Computed values

According to r²SCAN, Y2Cu3Ga6 (P-62m) has an elastic constant (C11) of 154 GPa, an elastic constant (C12) of 61.2 GPa, an elastic constant (C13) of 74.5 GPa, an elastic constant (C33) of 121 GPa and an elastic constant (C44) of 30.6 GPa.
According to r2SCAN+rVV10, GaSbCl6 (P21/c) has an elastic constant (C11) of 12.1 GPa, an elastic constant (C12) of 11.5 GPa, an elastic constant (C13) of 5.9 GPa, an elastic constant (C22) of 35.9 GPa, an elastic constant (C23) of 6.5 GPa and an elastic constant (C33) of 14.2 GPa.
According to r²SCAN, Sr4ZnIn3 (P4/mmm) has an elastic constant (C11) of 43.8 GPa, an elastic constant (C12) of 21.6 GPa, an elastic constant (C13) of 23.6 GPa, an elastic constant (C33) of 43.9 GPa, an elastic constant (C44) of 29.1 GPa and an elastic constant (C66) of 29.3 GPa.
At the r²SCAN level, Cs2HgB9Se9 (P-1) shows an elastic constant (C24) of 4.1 GPa, an elastic constant (C25) of -2.6 GPa, an elastic constant (C26) of -2.8 GPa, an elastic constant (C34) of 6.8 GPa, an elastic constant (C35) of -5.7 GPa and an elastic constant (C36) of -2.7 GPa.
According to r²SCAN, ordered W0.5Mo0.5 (P4/nmm) has an elastic constant (C11) of 521 GPa, an elastic constant (C12) of 189 GPa, an elastic constant (C13) of 183 GPa, an elastic constant (C33) of 526 GPa, an elastic constant (C44) of 128 GPa and an elastic constant (C66) of 129 GPa.
At the r2SCAN+U level, La2CoSnO6 (P21/c) shows an elastic constant (C11) of 252 GPa, an elastic constant (C12) of 118 GPa, an elastic constant (C13) of 121 GPa, an elastic constant (C22) of 215 GPa, an elastic constant (C23) of 118 GPa and an elastic constant (C33) of 227 GPa.
At the r2SCAN+rVV10 level, C5H4NO3PSn (P21/c) shows an elastic constant (C11) of 31.1 GPa, an elastic constant (C12) of 2.7 GPa, an elastic constant (C13) of 0.8 GPa, an elastic constant (C22) of 12.6 GPa, an elastic constant (C23) of 3.9 GPa and an elastic constant (C33) of 8.3 GPa.
According to r²SCAN, Sc2Pt3Zn2 (C2/m) has an elastic constant (C11) of 214 GPa, an elastic constant (C12) of 102 GPa, an elastic constant (C13) of 84.4 GPa, an elastic constant (C22) of 232 GPa, an elastic constant (C23) of 71.7 GPa and an elastic constant (C33) of 196 GPa.
At the r²SCAN level, SrRuZn2Ga (P4/mmm) shows an elastic constant (C11) of 194 GPa, an elastic constant (C12) of 16.7 GPa, an elastic constant (C13) of 11.4 GPa, an elastic constant (C33) of 233 GPa, an elastic constant (C44) of 6.6 GPa and an elastic constant (C66) of 8.1 GPa.
According to r²SCAN, Pd2AgSn2 (P-3m1) has an elastic constant (C11) of 139 GPa, an elastic constant (C12) of 88.7 GPa, an elastic constant (C13) of 76.7 GPa, an elastic constant (C33) of 207 GPa, an elastic constant (C44) of 32.4 GPa and an elastic constant (C14) of -8.0 GPa.
At the r²SCAN level, ordered CuInSe1.5S0.5 (C2) shows an elastic constant (C11) of 95.4 GPa, an elastic constant (C12) of 54.3 GPa, an elastic constant (C13) of 42.0 GPa, an elastic constant (C22) of 82.6 GPa, an elastic constant (C23) of 54.5 GPa and an elastic constant (C33) of 97.5 GPa.
At the r²SCAN level, C15 ZrFe2 shows an elastic constant (C11) of 230 GPa, an elastic constant (C12) of 86.3 GPa and an elastic constant (C44) of 94.6 GPa.